First-principles data

Q: What does HSE06 on r²SCAN geometries (VASP) give for sulfur replacing silicon at the intrinsic stacking fault on the (111) plane in C1 Si1 (F-43m) (charge q = 0, vs. the same site in the bulk crystal) (remark: not checked against measurements; a lower structure may be missing)?
A: The site energy at 0.3 Å from the fault center toward the cation face (hexagonal stacking) is 0.001 eV, the E_site (hexagonal stacking, 2.2 Å from the fault midplane toward the anion face) is 0.093 eV and the site energy at 4.7 Å from the fault center toward the anion face (cubic stacking) is 0.016 eV.

Q: What does PBEsol on rescaled r²SCAN geometries (VASP) give for Al on Au's site at the coherent twin boundary on (111) in Au (Fm-3m) (relative to its site in the bulk) (remark: not checked against measurements)?
A: The segregation energy in a hexagonally stacked layer 0.0 Å from the fault centre is -0.025 eV and the segregation energy in a cubic-stacked layer 2.4 Å from the fault centre is -0.019 eV.